Computed values

Ho(CH3ON)2(HCO2)3 in C2 | DFT (r2SCAN) | C 2p electron count per atom (filled states) 2.0 | mean energy of the filled carbon 2p states measured from the valence band edge -5.61 eV | O 2p electron count per atom (filled states) 4.7 | mean energy of the filled oxygen 2p states measured from the valence band edge -2.75 eV
MnRhIrO6 (manganese rhodium iridium oxide) in P-31c | r2SCAN+U | O 2p electron count per atom (filled states) 4.8 | occupied O 2p band center relative to the Fermi level -4.31 eV
MgCoGeO4 in Imma | r2SCAN+U | Co 3d electron count per atom (filled states) 7.2 | mean energy of the filled cobalt 3d states measured from the valence band edge -2.54 eV | Ge 4s electron count per atom (filled states) 0.6 | mean energy of the filled germanium 4s states measured from the valence band edge -8.56 eV | Ge 4p electron count per atom (filled states) 0.9 | mean energy of the filled germanium 4p states measured from the valence band edge -5.78 eV
TlPb2NpO8 (thallium lead neptunium oxide) in Cmmm | DFT (r2SCAN) | O 2p electron count per atom (filled states) 4.7 | occupied O 2p band center relative to the Fermi level -3.45 eV
Sr2MgPd3As4 (strontium magnesium palladium arsenide) in P-4m2 | DFT (r2SCAN) | Pd 4d electron count per atom (filled states) 9.3 | occupied Pd 4d band center relative to the Fermi level -3.36 eV | As 4s electron count per atom (filled states) 1.7 | occupied As 4s band center relative to the Fermi level -11.18 eV | As 4p electron count per atom (filled states) 4.0 | occupied As 4p band center relative to the Fermi level -3.32 eV
C7H5N4Tl in C2/c | r2SCAN+rVV10 | Tl 6s electron count per atom (filled states) 1.9 | mean energy of the filled thallium 6s states measured from the valence band edge -2.79 eV | Tl 6p electron count per atom (filled states) 0.6 | mean energy of the filled thallium 6p states measured from the valence band edge -3.38 eV | C 2p electron count per atom (filled states) 2.8 | mean energy of the filled carbon 2p states measured from the valence band edge -4.52 eV
usovite-type Ba2CaMnV2F14 | r2SCAN+U | F 2p electron count per atom (filled states) 5.7 | mean energy of the filled fluorine 2p states measured from the valence band edge -4.67 eV
CuCoS4 in P2/m | DFT (r2SCAN) | Cu 3d electron count per atom (filled states) 9.6 | occupied Cu 3d band center relative to the Fermi level -2.78 eV | Co 3d electron count per atom (filled states) 7.7 | occupied Co 3d band center relative to the Fermi level -2.06 eV | S 3p electron count per atom (filled states) 4.4 | occupied S 3p band center relative to the Fermi level -4.81 eV
LuZn2 in Imma | DFT (r2SCAN) | Lu 5d electron count per atom (filled states) 2.8 | occupied Lu 5d band center relative to the Fermi level -2.21 eV | Lu 4f electron count per atom (filled states) 14 | occupied Lu 4f band center relative to the Fermi level -5.11 eV | Zn 3d electron count per atom (filled states) 9.9 | occupied Zn 3d band center relative to the Fermi level -7.36 eV
NaLiIrCl6 (sodium lithium iridium chloride) in P-31c | DFT (r2SCAN) | Ir 5d electron count per atom (filled states) 7.1 | occupied Ir 5d band center relative to the Fermi level -3.07 eV | Cl 3p electron count per atom (filled states) 5.4 | occupied Cl 3p band center relative to the Fermi level -2.62 eV
intermetallic Sr2Mg3Rh2 in C2/m | DFT (r2SCAN) | Rh 4d electron count per atom (filled states) 9.1 | occupied Rh 4d band center relative to the Fermi level -1.77 eV
Ag2NiMn2S6 in C2/m | DFT (r2SCAN) | Ag 4d electron count per atom (filled states) 9.8 | mean energy of the filled silver 4d states measured from the valence band edge -3.78 eV | Ni 3d electron count per atom (filled states) 8.5 | mean energy of the filled nickel 3d states measured from the valence band edge -2.36 eV | Mn 3d electron count per atom (filled states) 5.2 | mean energy of the filled manganese 3d states measured from the valence band edge -3.56 eV